DFT results

Compound	Symmetry	Case	Theory	Result	experimental value
tetragonal Ni₄TiS₄	I4̄2m, tetragonal	-	PBEsol	mean density of states in a window of roughly ±0.2 eV centred on EF 0.785 states/eV per atom; shear modulus (VRH average) 38.87 GPa; modulus of elasticity (Hill average) 105.6 GPa; elastic constant C11 170.2 GPa; elastic constant C12 96.00 GPa; elastic constant C13 105.2 GPa	-
monoclinic KCN	Cc, monoclinic	pressure: 1 GPa	HSE06	photon energy at which the absorption coefficient reaches 10 μm⁻¹ 7.656 eV; optical reflectivity at a wavelength of 589 nm 4.315 %; refractive index at a wavelength of 589 nm 1.524; extinction coefficient k at 589 nm 0.000; refractive index at a wavelength of 193 nm 1.720; extinction coefficient k at 193 nm 0.000	KCN (cubic, Fm-3m) at ambient pressure: refractive index = 1.41 (at 589 nm)